First-principles data

crystal & space group & functional & average volume per atom [Å³/atom] \\
\hline
hexagonal InRh3CaGe & P-6m2, no. 187 & r2SCAN+D3(BJ)-ATM+SOC & 18.3 \\
NbAsP & C2/m & GGA-PBEsol & 16.8 \\
orthorhombic NbCaO3 & Imma, no. 74 & GGA-PBEsol & 12.2 \\
Hf4ZrS6Se4 & P3m1 & PET-MAD-S 1.6+D3(BJ) (machine-learned potential) & 23.5 \\